crystal, symmetry, case, functional, remark, result
CaFeOSe, No. 62, "(013)-oriented surface, O termination above Fe, from the bulk band edges", hybrid DFT (HSE06), -, conduction band minimum below the vacuum level 2.1 eV
Zn2OSe, I-42d, "(102) surface, ending in Zn over Zn2O2Se2", DFT (r2SCAN), -, surface energy 0.6 J/m2
rock-salt magnesium monosulfide, No. 225, Mg-site Zn (ZnMg), r²SCAN with HSE06 band edges, -, unpaired electron number in the q = +1 state 1; unpaired electron number in the q = 0 state 0.00
B0.969Ga0.031N, F-43m, random alloy, hybrid DFT (HSE06), -, calculated E_gap 5.7 eV
Sc₂AuGa₂, No. 127, "(110)-oriented surface, Ga termination above Sc", DFT (r2SCAN), -, work function Φ 3.7 eV
TiFeRhGa, No. 216, "(110)-oriented surface, TiFeRhGa termination above TiFeRhGa", DFT (r2SCAN), -, surface energy 2.1 J/m2
ZrGe₂O₆, No. 15, "(110)-oriented surface, GeO₂ termination above O, from the bulk band edges", DFT (r2SCAN), -, valence band maximum below the vacuum level 8.3 eV
Gd₄Al₄O₁₁, No. 6, "(010)-oriented surface, a half-occupied layer of Gd₂O termination above 2 O", DFT (r2SCAN), -, surface energy 1.6 J/m2
europium hexaboride, No. 221, "(100)-oriented surface, a half-occupied layer of Eu termination above B", DFT (r2SCAN), -, Δz of surface Eu (positive away from the slab center) -0.38 Å
triclinic niobium trisulphide, -, "vacancy on the S sublattice (VS), site multiplicity 2, Wyckoff letter i, coordinates 0.38, 0.38, 0.19", r²SCAN+rVV10 with HSE06 band edges, -, unpaired electron number in the q = +2 state 0.00; unpaired electron number in the q = +1 state 1; unpaired electron number in the q = 0 state 0.00
Sc₂GeTe₄, No. 12, interstitial Sc (Scᵢ), r²SCAN+rVV10 with HSE06 band edges, further charges may be stable, PL band width W(300 K) for hole capture by the +2 state 0.20 eV
rubidium metavanadate, No. 57, "(100)-oriented surface, Rb termination above O, from the bulk band edges", hybrid DFT (HSE06), -, conduction band minimum below the vacuum level 1.5 eV